## O-vacancy defect near the interface of an amorphous SiO<sub>2</sub> film on amorphous InGaZnO<sub>4</sub>, 0.8 Å into the amorphous InGaZnO4 from interface 1, total charge +2, reaction: among the atoms of H in the O vacancy + H on a nearby anion, a step that breaks Zn-O, Zn-O, O-H and Si-H and forms Ga-O, Zn-O, Zn-O, O-H and Si-H
HSE06 + transition-state theory with a kT/h prefactor results
remark: one path at one site in one model; a more direct path may be much lower; may include a change elsewhere in the stack; only one step of a longer route, starting from an intermediate; not checked against measurements
log10 of the ZPE-corrected reverse rate constant in s⁻¹ at 125 °C: 2.9
log10 of the ZPE-corrected reverse rate constant in s⁻¹ at 400 °C: 7.2

## Ge dangling-bond defect (three Si nearest neighbors) near the interface of SiO<sub>2</sub> with (001)-oriented relaxed Si<sub>0.75</sub>Ge<sub>0.25</sub>, 0.5 Å into the Si0.75Ge0.25 from interface 2, total charge +1, reaction: Ge-H + H in a bond of the channel → bare Ge + H2
HISS + transition-state theory with a kT/h prefactor results
remark: one path at one site in one model; may include a change elsewhere in the stack; the same calculation in HSE06 missed its lab check
log10 of the ZPE-corrected reverse rate constant in s⁻¹ at 125 °C: 3.8
log10 of the ZPE-corrected reverse rate constant in s⁻¹ at 400 °C: 7.7

## Ge dangling bond with mixed back-bonding (two Si, one Ge) near SiO<sub>2</sub>-covered relaxed Si<sub>0.25</sub>Ge<sub>0.75</sub>(001), 0.9 Å into the Si0.25Ge0.75 from interface 1, total charge 0, reaction: Ge-H + H2O → Ge-OH + H2
RPBE + transition-state theory with a kT/h prefactor results
remark: one path at one site in one model; an end point may not be fully relaxed; the products have a lower arrangement; not checked against measurements
log10 of the ZPE-corrected reverse rate constant in s⁻¹ at 125 °C: 3.4
log10 of the ZPE-corrected reverse rate constant in s⁻¹ at 400 °C: 7.5

## O vacancy near the interface of SiO<sub>2</sub> on the polar faces of 4H-SiC, 5.2 Å into the amorphous SiO2 from interface 1, the Si face, (0001), of 4H-SiC against SiO2, total charge 0, reaction: Si-Si + a free H atom → Si• + H-Si, or a bridge of H
RPBE + transition-state theory with a kT/h prefactor results
remark: one path at one site in one model; more than one step, with one saddle converged; not checked against measurements
log10 of the ZPE-corrected reverse rate constant in s⁻¹ at 125 °C: -3.4
log10 of the ZPE-corrected reverse rate constant in s⁻¹ at 400 °C: 3.5

## O vacancy in the interfacial region of orthorhombic Hf<sub>0.5</sub>Zr<sub>0.5</sub>O<sub>2</sub>(100) on amorphous SiO<sub>2</sub>, 3.0 Å into the orthorhombic Hf0.5Zr0.5O2 from interface 1, total charge +2, reaction: H in the O vacancy + H on a nearby anion → the vacancy + H2
r²SCAN + transition-state theory with a kT/h prefactor results
remark: one path at one site in one model; not checked against measurements
log10 of the ZPE-corrected reverse rate constant in s⁻¹ at 125 °C: 9.4
log10 of the ZPE-corrected reverse rate constant in s⁻¹ at 400 °C: 11.0

## a regular Si-Ge bond near the interface of SiO2 on Ge(001), 0.2 Å into the amorphous SiO2 from interface 2, total charge 0, reaction: Si-Ge + HF → Si-F + H-Ge
r²SCAN+rVV10 + transition-state theory with a kT/h prefactor results
remark: one path at one site in one model; an end point may not be fully relaxed; not checked against measurements
log10 of the ZPE-corrected reverse rate constant in s⁻¹ at 125 °C: -8.4
log10 of the ZPE-corrected reverse rate constant in s⁻¹ at 400 °C: 0.5

## three-coordinated Ge defect (2 × Ge, 1 × O neighbors) near the interface of Ge(001) with GeO<sub>2</sub>, 0.9 Å into the Ge from interface 1, total charge 0, reaction: Ge-H + NH3 → Ge-NH2 + H2
r²SCAN+rVV10 + transition-state theory with a kT/h prefactor results
remark: one path at one site in one model; the bonds that change differ from those named; an end point may not be fully relaxed; may include a change elsewhere in the stack; more than one step, with one saddle converged; not checked against measurements
log10 of the ZPE-corrected reverse rate constant in s⁻¹ at 125 °C: -11.1
log10 of the ZPE-corrected reverse rate constant in s⁻¹ at 400 °C: -1.0

## model 3 of the (Si2O)≡Si• dangling bond near the Si(001)/SiO<sub>2</sub> interface, 0.7 Å into the Si from interface 2, total charge 0, reaction: Si-H + H′2 → Si-H′ + HH′
HISS + transition-state theory with a kT/h prefactor results
remark: one path at one site in one model; the products have a lower arrangement; the same calculation in HSE06 missed its lab check
log10 of the ZPE-corrected reverse rate constant in s⁻¹ at 125 °C: -5.9
log10 of the ZPE-corrected reverse rate constant in s⁻¹ at 400 °C: 2.0

## O vacancy near the interface of HfO<sub>2</sub> on SiO<sub>2</sub> on Si(110), 0.5 Å into the amorphous SiO2 from interface 1, the upper (110) face of Si against SiO2, total charge +1, reaction: among the atoms of Si-H-Si, a step that breaks Si-H and forms Si-Si and O-H
r²SCAN + transition-state theory with a kT/h prefactor results
remark: one path at one site in one model; a more direct path may be much lower; more than one step, with one saddle converged; the products have a lower arrangement; not checked against measurements
log10 of the ZPE-corrected reverse rate constant in s⁻¹ at 125 °C: 0.3
log10 of the ZPE-corrected reverse rate constant in s⁻¹ at 400 °C: 5.7

## Si dangling bond back-bonded to three Si atoms near the Al<sub>2</sub>O<sub>3</sub>/Si(001) interface, 0.9 Å into the Si from interface 1, the upper (001) face of Si against Al2O3, total charge -1, reaction: Si-H + H in a bond of the channel → bare Si + H2
r²SCAN + transition-state theory with a kT/h prefactor results
remark: one path at one site in one model; the bonds that change differ from those named; the products have a lower arrangement; the same calculation in HSE06 missed its lab check
log10 of the ZPE-corrected reverse rate constant in s⁻¹ at 125 °C: 1.4
log10 of the ZPE-corrected reverse rate constant in s⁻¹ at 400 °C: 6.3

## an O vacancy near the interface of amorphous SiO2 on β-Ga2O3(-201), 6.1 Å into the β-Ga2O3 from interface 1, total charge 0, reaction: the O vacancy + H2 → 2 H on its cations
r²SCAN + transition-state theory with a kT/h prefactor results
remark: one path at one site in one model; the H2 is bound to the site; not checked against measurements
log10 of the ZPE-corrected reverse rate constant in s⁻¹ at 125 °C: -7.4
log10 of the ZPE-corrected reverse rate constant in s⁻¹ at 400 °C: 1.1

## twofold-coordinated N with a dangling bond (bonded to two Si) near the Si<sub>3</sub>N<sub>4</sub>/Si(001) interface, 3.0 Å into the amorphous Si3N4 from interface 1, total charge 0, reaction: N-H + H′2 → N-H′ + HH′
HISS + transition-state theory with a kT/h prefactor results
remark: one path at one site in one model; the products have a lower arrangement; not checked against measurements
log10 of the ZPE-corrected reverse rate constant in s⁻¹ at 125 °C: -9.0
log10 of the ZPE-corrected reverse rate constant in s⁻¹ at 400 °C: 0.2